At the r2SCAN+rVV10 level, a neutral Hf vacancy (V_Hf) in HfCoSi [P4/nmm] (simulation box of 24 atoms) shows a density of states within about 0.4 eV of the Fermi level of 0.566 states/eV per atom.
According to r²SCAN, Zn substituting for In in Pd8In2Bi [Cmmm] (1 in 6) has a density of states within about 0.4 eV of the Fermi level of 0.469 states/eV per atom.
According to r2SCAN+SOC, a neutral Al vacancy (V_Al) in ZnGa8Al2 [P4/mmm] (simulation box of 33 atoms) has a density of states within about 0.4 eV of the Fermi level of 0.363 states/eV per atom.
At the rVV10 level, a substitutional Mg impurity at the vanadium site (Mg_V) in rhombohedral V2O3 (Mg doping level: 6.25%) shows a density of states within about 0.4 eV of the Fermi level of 0.723 states/eV per atom, a spin polarisation near the Fermi level of 45.52 %, a net spin moment of the cell of 19.79 μB and a largest spin moment on one atom of 1.506 μB.
At the r²SCAN level, Sn substituting for Zn (6-fold site) in Zr3Zn3N [Fd-3m] (1 in 12) shows a density of states within about 0.4 eV of the Fermi level of 0.581 states/eV per atom.
According to r²SCAN, a neutral In-on-Cu antisite defect (In_Cu) (site 1 of 5) in Cu14InGa [P4/mmm] (simulation box of 32 atoms) has a density of states within about 0.4 eV of the Fermi level of 0.282 states/eV per atom.
At the r²SCAN level, a neutral Mo vacancy (V_Mo) in NbMoPt2Al4 [Pmm2] (simulation box of 32 atoms) shows a density of states within about 0.4 eV of the Fermi level of 0.523 states/eV per atom.
At the r2SCAN+D3(BJ) level, Al3TeSe3 [Pm] shows a density of states within about 0.4 eV of the Fermi level of 0.179 states/eV per atom.